{"compound": "AlCuGe2P4", "space_group": "#82", "system": "Si replacing Al (Si_Al), sublattice concentration 1/4", "method": "PBE", "substitutional energy [eV]": 1.34}